## cubic PdCu3(110) grown on rhombohedral LaAlO3(11-20)
r2SCAN+rVV10 results
remark: this method failed a lab check: work of separation
work of separation W_sep: 1.62 J/m2

## Ho on InAlAs2(001)
DFT-r2SCAN results
γ_int: -2.70 J/m2

## Fm-3m Pd(100) on I41/amd TiO2(101), fit 3
r2SCAN+rVV10 results
shortest interatomic distance across the interface: 2.02 Å
potential step due to the interface dipole: -0.186 eV

## Al(111) on Mg-ended KMgF3(001) (cubic perovskite structure)
r2SCAN+rVV10 with HSE06 band edges results
ΦBn: 3.64 eV

## Fm-3m PbS(110) on R-3m B6As(10-11)
r2SCAN+rVV10 results
work of separation W_sep: 1.76 J/m2
shortest interatomic distance across the interface: 1.87 Å
potential step due to the interface dipole: -1.49 eV

## cubic MgAl2O4(110) on orthorhombic Bi2Al4O9(100)
r2SCAN+rVV10 with HSE06 band edges results
valence band discontinuity ΔEv (positive if higher in MgAl2O4): -1.37 eV
conduction band discontinuity ΔEc (positive if higher in MgAl2O4): 2.04 eV

## Ti3Pd on amorphous Al2O3
DFT-r2SCAN results
remark: a learned potential made the glass; this method failed a lab check: effective work function on HfO₂
EWF: 3.83 eV

## monolayer WTe2 stacked on monolayer MoSe2
r2SCAN+rVV10 with HSE06 band edges results
remark: this method failed a lab check: barrier for holes
valence band discontinuity ΔEv (positive if higher in MoSe2): -0.826 eV

## P-3m1 Ta2C(0001) on R-3m B6P(01-12)
r2SCAN+rVV10 results
shortest interatomic distance across the interface: 2.34 Å
potential step due to the interface dipole: 0.558 eV

## monoclinic ScNbO4(110) on cubic GaSb(110)
r2SCAN+rVV10 with HSE06 band edges results
valence band discontinuity ΔEv (positive if higher in ScNbO4): -4.29 eV
conduction band discontinuity ΔEc (positive if higher in ScNbO4): 0.235 eV

## monoclinic Bi2O3(10-1) on rhombohedral Cs2O(0001)
r2SCAN+rVV10 with HSE06 band edges results
valence band discontinuity ΔEv (positive if higher in Bi2O3): -2.24 eV
conduction band discontinuity ΔEc (positive if higher in Bi2O3): -1.45 eV

## cubic MnO(100) grown on cubic InAs(100)
r2SCAN+rVV10 results
work of separation W_sep: 0.841 J/m2
shortest interatomic distance across the interface: 2.25 Å
potential step due to the interface dipole: -0.719 eV